WC gives ordered Rb2Te0.5Se0.5S2 in Cm a m_h* (harmonic average over directions) of 2.630 m₀.
PBEsol predicts that AuRu in P-3m1 (remark: without LO-TO splitting) has a highest Γ-point phonon frequency of 296 cm-1.
PBEsol predicts that CaCrMnP2 in I-4m2 has a unit cell dimension a of 3.824 angstrom, a cell parameter along the c axis of 10.06 angstrom, a ρ_calc of 4.718 g/cm3, a ⟨d_NN⟩ of 2.419 angstrom, a shortest bond length from Ca to its first coordination sphere of 2.992 angstrom and a longest Ca bond length in the first coordination shell of 3.159 angstrom.
PBEsol predicts that BRh6Sc2 in Fm-3m (at the lattice parameters of Ti2Rh6B) has an average DOS within approximately ±0.2 eV of the Fermi level of 0.551 states/eV per atom.
r2SCAN+D3(BJ) predicts that HfPt2Se5Te in P3m1 (-0.8% (0001) biaxial strain) has a mean atomic volume of 23.6 Å³ per atom.
r2SCAN predicts that CuGeNb2 in P4/mmm has a min. optical phonon freq. at Γ (imag. as negative) of 121.9 cm-1.
PBEsol gives ordered Hf0.5Zr0.5SnO4 in C2 a formation energy from the elements of -2.58 eV per atom.
HSE06 gives MnSn4 in Fmmm a formation energy from the elements of 0.10 eV per atom.
HISS predicts that Ag2S3Si in Cc (remark: doubtful) has a m_h* (harmonic average over directions) of 1.589 m₀.
HSE06 predicts that silicon (Si) in C2/m (+1.5% (001) biaxial strain) has a calculated energy band gap of 0.71 eV. When unstrained Si (diamond structure, Fd-3m) is measured, the band gap is 1.1 eV (0 K).
PBEsol gives BaP2V2 in I4/mmm (remark: without LO-TO splitting) a highest Γ-point phonon frequency of 387 cm-1.
r2SCAN gives AlIn2N3 in P3m1 (remark: without LO-TO splitting) a highest Γ-point phonon frequency of 756 cm-1.
vdW-DF-C09 gives Hg3Se2Te in Cm a mean atomic volume of 31.2 Å³ per atom.
r2SCAN+SOC gives MnRh4 in I4/m (remark: not the ground state) a calculated energy band gap of 0.00 eV.
SevenNet-0 (machine-learned potential) gives ordered LiSn0.5Ge0.5Se1.5S0.5 in Cm (-1.6% (100) biaxial strain) a mean atomic volume of 24.3 Å³ per atom.
MS-B86bl predicts that Hg3SeTe2 in Imm2 has a mean atomic volume of 33.5 Å³ per atom.